First-principles data

## UPaBaO₆ [P2₁2₁2₁]
r²SCAN+U results
formation enthalpy: -3.69 eV/atom

## BaLiCl₃ [R3̄c]
r²SCAN+rVV10 results
formation enthalpy: -2.64 eV/atom

## Tl2HgI4 [Fd-3m]
r²SCAN+rVV10 results
formation enthalpy: -0.50 eV/atom

## VCrO₄ [I4₁md]
hybrid DFT (HSE06) results
formation enthalpy: -2.28 eV/atom

## FeCsO₄ [P1̄]
r²SCAN+U results
formation enthalpy: -1.17 eV/atom

## MgLi₂S₂ [P3̄m1]
hybrid DFT (HSE06) results
formation enthalpy: -1.49 eV/atom

## Si₂N₃H [Cmc2₁]
DFT (r2SCAN) results
formation enthalpy: -1.09 eV/atom

## CuRbBr₄ [C2/c]
r²SCAN+rVV10 results
formation enthalpy: -0.85 eV/atom

## YbOsB4 [Cmmm]
DFT (r2SCAN) results
formation enthalpy: -0.57 eV/atom

## MoAlLi₂O₄ [P1̄], nonmagnetic calculation
r²SCAN+U results
formation enthalpy: -2.48 eV/atom

## Fe₂As [Amm2]
DFT (r2SCAN) results
formation enthalpy: 0.05 eV/atom

## Mn₄MgCuGe₂O₁₂ [P1]
DFT (r2SCAN) results
formation enthalpy: -1.94 eV/atom

## Eu₂SiO₄ [Ama2]
DFT (r2SCAN) results
formation enthalpy: -3.19 eV/atom

## CoCs₂F₅ [I4mm]
DFT (r2SCAN) results
formation enthalpy: -2.61 eV/atom

## AlIr₄RhSc₂B₂ [P2/m]
DFT (r2SCAN) results
formation enthalpy: -1.01 eV/atom

## AlBaCsF₆ [F4̄3m]
hybrid DFT (HSE06) results
formation enthalpy: -3.65 eV/atom

## Fe₂Ni₃Te₂O₁₂ [R3]
DFT (r2SCAN) results
formation enthalpy: -1.25 eV/atom

## Ag₂PSe₃ [R3̄]
r²SCAN+D4 results
formation enthalpy: -0.12 eV/atom

## Na₂Cs₃SiAs₃ [C2/m]
DFT (PBE) results
formation enthalpy: -0.45 eV/atom

## InTlCl₂ [Fm3̄m]
r²SCAN+rVV10 results
formation enthalpy: -1.08 eV/atom

## Al₈Ni₄Lu [I4/mmm]
DFT (r2SCAN) results
formation enthalpy: -0.61 eV/atom

## LaLu2AcTe6 [Amm2]
DFT (r2SCAN) results
formation enthalpy: -1.74 eV/atom

## Cs2Hg2I5Br [P1]
DFT (r2SCAN) results
formation enthalpy: -0.98 eV/atom

## HgCs₂GeO₄ [C2]
r²SCANh results
formation enthalpy: -1.49 eV/atom